| crystal | space group | case | method | remark | work function φ [eV] |
|---|---|---|---|---|---|
| tetragonal YAu2Al2 | I4/mmm, #139 | (1 0 0) facet, 4.1 Å film | LDA | - | 4.55 |
| Hf4FeSi | P4/mcc | (110) surface, 9.0 Å film | mBEEF | - | 3.24 |
| TiCuSb | I4/mmm | (001) surface, 20.1 Å film | LDA | - | 3.93 |
| ordered W0.5Mo0.5Ge2 | - | (110)-oriented film, about 9 Å thick, with V for the outermost Mo | PBEsol | - | 4.32 |
| tetragonal Sr2Ag2In | P4/mbm, #127 | (1 0 1) facet, 9.4 Å film | r²SCAN | - | 2.67 |
| HfZrTa2Si2 | - | (100)-oriented film, about 8 Å thick, with Ti for the outermost Ta | PBEsol | - | 4.04 |
| tetragonal Ta3Cr | P4/mmm, #123 | (1 1 0) facet, 6.7 Å film | PBEsol | - | 4.79 |
| hexagonal tungsten tetraboride | P6_3/mmc, #194 | (10-10) facet, 7.6 Å film | r²SCAN | - | 5.33 |
| orthorhombic Sc4HfN5 | Immm, #71 | (0 1 0) facet, 4.5 Å film | PBEsol | - | 1.96 |
| tetragonal Sc4AuGa3 | P4/mmm, #123 | (1 1 0) facet, 9.4 Å film | r²SCAN | - | 3.96 |
| monoclinic Fe2Pt2Pd5 | C2/m, #12 | (0 1 0) facet, 7.6 Å film | PBEsol | - | 5.04 |
| tetragonal USbS | P4/nmm, #129 | (1 0 0) facet, 6.0 Å film | LDA | - | 4.10 |
| AuBi | - | (001) film, about 12 Å thick | optB88-vdW | - | 4.71 |
| monoclinic Sr5Ca2 | C2/c, #15 | (0 0 1) facet, 5.3 Å film | v2-sregTM | - | 2.57 |
| Cu2ZrS3 | - | I_S (next to 2 Cu and 2 Zr) in a sheet, 1 in 18 | PBEsol | doubtful | 4.62 |
| BaY2Ag3 | - | (110)-oriented film, about 8 Å thick (on the ordered crystal's own axes), with Sr for the outermost Ba | r²SCAN | - | 2.98 |